Simulation summary

Ca2CrReO6 [No. 225], constrained to the Sr2CrReO6 lattice; revTPSS (remark: doubtful); density of states within about 0.2 eV of the Fermi level: 0.242 states/eV per atom; spin polarisation near the Fermi level: -100 %; largest spin moment on one atom: 2.424 μB
MgGePSb [No. 160]; GGA-PBE; density of states within about 0.2 eV of the Fermi level: 0.585 states/eV per atom